First-principles data

| formula | space group | case | method | remark | result |
|---|---|---|---|---|---|
| elementary step Si2H6* → 2 SiH3* over Rh(111) in the presence of 1.9 coadsorbed acac ligands per nm² | - | 1.57 nm² cell, acac: acetylacetonate | optB88-vdW//rev-vdW-DF2 | not checked against measurements; an adsorbed state may be short-lived; only a state on top of the layer, and a chemisorbed one may have been missed; it may split as it lands | reaction energy (each species adsorbed separately) -3.12 eV |
| 4H-SiC | P63mc | Al on Si's site next to Si on C's site, in its lowest form at each charge | DD-r2SCAN | not checked against measurements | lowest principal value of the elastic dipole (positive if it expands the crystal) (charge 0) 13.9 eV; middle principal value of the elastic dipole (positive if it expands the crystal) (charge 0) 30.6 eV; highest principal value of the elastic dipole (positive if it expands the crystal) (charge 0) 30.6 eV |
| pristine monoclinic ZrO2(-111) | - | surface Zr atom (bonded to 6 O, and to N of the adsorbate; 0.8 Å below the adsorbate-free surface's top heavy atom) beside reacted Ta(NtBu)(NEt2)3 (split into C12H29N3Ta (on O and Zr) and C4H10N (on Zr)), coverage = 0.56/nm2 | HSE06 ΔSCF on r2SCAN+rVV10 geometries | its lab check passed, but had no case like this; its calibration, in a metal, may not carry over; other products may be lower; less sure for a transition metal in a compound | core-level Zr 3d5/2 binding energy (from the vacuum level of the adsorbate-free surface, calibrated to one measured line) 186.95 eV |
| wurtzite GaN | P6_3mc | Be_i–In_Ga center, energetically preferred configuration in each charge state | r2SCAN | not checked against measurements | lowest principal value of the elastic dipole (positive if it expands the crystal) (charge +2, Fermi level at the valence band top) 17.4 eV; middle principal value of the elastic dipole (positive if it expands the crystal) (charge +2, Fermi level at the valence band top) 17.8 eV; highest principal value of the elastic dipole (positive if it expands the crystal) (charge +2, Fermi level at the valence band top) 19.4 eV |
| H at an interstitial site in amorphous Ga-Zn oxide (Ga:Zn = 5:1 at. ratio) | - | 174-atom model no. 2, E_F = E_CBM, chemical potential from ½H2 | HISS | a learned potential made the glass; not checked against measurements | formation energy at the most stable site (charge +1) 0.24 eV |
| isolated slab of 6 cation layers cleaved from bulk rutile TiO2 (P42/mnm) along the (110) plane | - | (2×1) surface supercell, unpassivated, 2 Sc_Ti + 1 V_O per 38 Å², dopants in the central layers | r2SCAN+rVV10 | not checked against measurements | solution energy (taking up bixbyite Sc2O3 and giving off rutile TiO2) 1.186 eV per Sc; magnitude of the change on doping in the vacuum-level step 0.10 eV |
| initially bare C-type (bixbyite) Y2O3(111) after HBr adsorption to a surface coverage of 9.3 per square nanometer | - | simulation cell with a 1.94 nm² cross-section parallel to the surface | r2SCAN+rVV10 | a rebuilt layer, which a real surface needn't reach | mean Bader charge (added Br bonded to 3 Y) -0.74 e; mean Br-Y bond length (added Br bonded to 3 Y) 2.984 Å |
| InAlP2(P-4m2):Si_P 6.25%, 1.4×10²¹ cm⁻³ | - | ordered alloy, periodically repeated neutral dopants, lattice constants fixed at the undoped r2SCAN values, no SOC | HSE06 on r2SCAN geometries | not checked against measurements; its carriers are neither clearly free nor bound | energy of the conduction valley at 0.21 of the way from Γ to Z relative to the band edge (undoped host) 0.135 eV; change on doping in the energy of the conduction valley at 0.21 of the way from Γ to Z relative to the band edge 0.016 eV; energy of the conduction valley at R relative to the band edge (undoped host) 0.323 eV; change on doping in the energy of the conduction valley at R relative to the band edge 0.014 eV |
| Mg at the Ir(111)/α-Al2O3(0001) coincidence interface with Al-terminated α-Al2O3 | - | ground-state interstitial site, one solute per 0.77 nm² of interface, 3:1 surface-cell match, rotation angle 30°, Al2O3 under -1.1% and -1.1% in-plane strain | r2SCAN | not checked against measurements; an idealized interface, with no sites tried inside the Al2O3; the cell's two interfaces act on each other across the thin layer | segregation energy from a substitutional site in bulk Ir (negative if bound) -0.15 eV |
| gallium on the silicon site near the interface of SiO2 on polar-face Al0.25Ga0.75N | - | amorphous SiO2 on Al0.25Ga0.75N(0001) (metal polarity), interface 1, 1.8 Å into the SiO2, O coordination 4 | r2SCAN | one site in one model; the same calculation in HSE06 missed its lab check | transition level above valence band of Al0.25Ga0.75N (0/-1) 0.52 eV |
| wurtzite AlN | P63mc | C on N's site next to Ga on Al's site, in its lowest form at each charge | HSE06 | not checked against measurements | lowest principal value of the elastic dipole (positive if it expands the crystal) (charge 0) 4.1 eV; middle principal value of the elastic dipole (positive if it expands the crystal) (charge 0) 9.2 eV; highest principal value of the elastic dipole (positive if it expands the crystal) (charge 0) 9.8 eV |
| gaseous Co(tBu-dad)2 | - | name: bis(1,4-di-tert-butyl-1,4-diazabutadiene)cobalt | ωB97M-V//ωB97X-D3(BJ) | not checked against measurements; spin-contaminated | vertical ionization energy 5.74 eV; adiabatic ionization energy 5.41 eV; vertical electron affinity 0.28 eV; adiabatic electron affinity 0.68 eV; anion vertical detachment energy 0.84 eV |
| B_Si associated with H near the interface between SiO2 and Si(001), model 3 | - | d_int = 3.5 Å (in Si, from interface #1) | TASK | one site in one model; one charge is only metastable; its depth differs with its charge; the same calculation in HSE06 missed its lab check | transition level above valence band of Si (-1/-2) 1.39 eV |
| amorphous In-Ga-Zn-O (In:Ga:Zn = 1:3:6) | - | O atom (neighbours Ga at 1.85 Å (which has 4 O), Zn at 1.89 Å (2 O), Zn at 1.90 Å (4 O); 3.25 Å from the defect) at an O vacancy with one H 4.0 Å away (charge 0; as H on metal; the missing O was bonded to 1 Ga and 3 Zn; the metals nearest to the vacant site are Zn at 1.6 Å, Zn at 1.7 Å, Zn at 1.8 Å, Zn at 3.5 Å and Zn at 3.5 Å) | LAK on r2SCAN geometries | a learned potential made the glass; this form is never the stable one in HSE06 | net s spin on the atom (in its PAW sphere) 0.006 electrons; net p spin on the atom (in its PAW sphere) 0.049 electrons |
| decomposition of adsorbed SiHBr to adsorbed SiBr and adsorbed H on silicon-terminated HfSi(210) (indexed with b < c < a) | - | - | harmonic transition-state theory on rev-vdW-DF2 | this method missed its lab check on barriers | log10 of the forward rate constant in s⁻¹ (200 °C) 8.5; log10 of the forward rate constant in s⁻¹ (300 °C) 9.3; log10 of the forward rate constant in s⁻¹ (400 °C) 9.9; log10 of the backward rate constant in s⁻¹ (300 °C, per site at unit coverages) 10.9 |
| bixbyite In2O3 | Ia-3 | V_O–Ti_In center, In site surrounded by 6 O atoms averaging 2.19 Å away, m_tot(q = +2) = 1 μB, m_tot(q = +1) = 0 μB, q = +1 not in its ground-state configuration | HSE06 | a lower state was found; one charge is never the lowest (negative U); the pair isn't bound at some charges; the host also self-traps holes; from an extrapolated curve; such barriers missed their lab check, and real ones can be far lower | Marcus capture barrier (hole capture at charge +1) 1.77 eV |
| the aqueous cleavage of the Sn-N bond of SnF3-NHSn(OH)3 (a cluster model of the oxidised surface of a nitride of Sn) by OH⁻ | - | 3 further explicit waters, etchant at 1 mol/L, hydrolysis | PBE0-D3(BJ)/SMD//B3LYP-D4 | this method missed its lab check; rough, as its top isn't a saddle; the metal has fewer neighbors than in many solids, so may react far more easily than its film; the metal may hold too few waters; ωB97M-V's barriers on metals are below measured ones; forms with a further bridge, which can be much lower, were left out | Gibbs energy barrier at 25 °C (largest rise from the reactants or any minimum reached first) 87.4 kJ/mol; log10 of the Eyring rate per bond in s⁻¹ (25 °C, 1 mol/L of etchant) -2.5 |
| clean Mo(110) surface | - | N atom (bonded to 2 H and C, and to Mo of the surface) of intact adsorbed MeNH2, coverage = 0.89/nm2 | RPBE ΔSCF on r2SCAN+rVV10 geometries | its lab check passed, but had no case like this | core-level N 1s binding energy (from the Fermi level, calibrated to one measured line) 400.01 eV |
| an N vacancy with added F near the interface of Si3N4 on the polar faces of GaN | - | 1.5 Å into the amorphous Si3N4 from interface 1, the Ga face, (0001), of GaN against Si3N4 | HISS | one site in one model; the defect moves or rebonds away from this site; the same calculation in HSE06 missed its lab check | transition level above valence band of GaN (+2/0) 1.97 eV |
| V_O–N complex near the a-Al2O3/a-InGaZnO4 interface | - | distance from interface 2 into the amorphous InGaZnO4: 6.6 Å | HISS | one site in one model; a lower structure may be missing; the defect moves or rebonds away from this site; includes a wider rearrangement of the stack; an unsure charge correction; not checked against measurements | passivation reaction energy (negative if exothermic) exchanging atoms with N2 molecules (Fermi level at mid-gap of amorphous InGaZnO4) -0.53 eV; passivation reaction energy (negative if exothermic) from NH3, releasing 3/2 H2 (Fermi level at mid-gap of amorphous InGaZnO4) 0.70 eV |
| amorphous In-Ga-Zn-O (In:Ga:Zn = 1:4:1) | - | O atom (bonded to 1 In, 1 Ga and 1 Zn at 1.81 to 2.17 Å), defect-free quenched configuration #5 | r2SCAN with semicore states | such values missed their lab check; a learned potential made the glass | quadrupole coupling C_Q of ¹⁷O -3.73 MHz |
| amorphous Ga-Zn oxide (Ga:Zn = 1:2) | - | O atom (bonded to 1 Ga and 3 Zn; 2.93 Å from the defect) at an O vacancy holding one H (charge -1; as H on metal; the missing O was bonded to 1 Ga and 2 Zn; nearest metals Zn at 1.4 Å, Ga at 1.6 Å, Zn at 2.3 Å, Zn at 3.2 Å and Zn at 3.3 Å) | r2SCAN | not checked against measurements; a learned potential made the glass; metals trap two of the electrons, and in HSE06 such forms are almost never as stable as charge +1; without the cell's charged background, about 0.2 eV higher per unit of positive charge; with the core hole its sign may differ | initial-state O 1s binding-energy shift (relative to its element's mean in the defect-free film) 0.20 eV; initial-state O 1s binding-energy shift (relative to the same atom without the defect) -0.09 eV |
| HfF4 in the amorphous phase | - | reaction Hf(Me2amd)2* + F* + H(Me2amd)(g) → Hf(Me2amd)3* + HF(g) (Me2amd = N,N'-dimethylacetamidinate) at a top Hf atom (originally bonded to 6 F), simulation cell with a 1.39 nm² cross-section parallel to the surface | rev-vdW-DF2//r2SCAN+rVV10 | not checked against measurements; a state may be metastable; one site of one small amorphous model | reaction energy of the ligand's uptake 0.78 eV |
| half-monolayer (2×1) phase of O in triply coordinated sites on W(110) | - | Cl atom (in Cl3Hf; bonded to Hf, and to 2 W of the surface) of the adsorbed product of the step HfCl4 → HfCl3* + Cl*, coverage = 0.88/nm2 | r2SCAN on r2SCAN+rVV10 geometries | the product may have lower forms | Bader charge of Cl (ground state) -0.63 e; Bader charge of Cl (with the core hole, counting its charge) -0.04 e; adsorbate's gain of Bader electrons with the core hole (which overstates the charge transfer) 0.54 |